AM05 predicts that Sb substituting for S in S (P3121) (1 in 27) (remark: doubtful: it includes the strain energy of another functional's geometry) has a substitution energy of 0.6 eV.

HSE06@PBE gives a sheet of BiSbTe3 (C2/m) (2 layers) an ionization potential of 5.1 eV.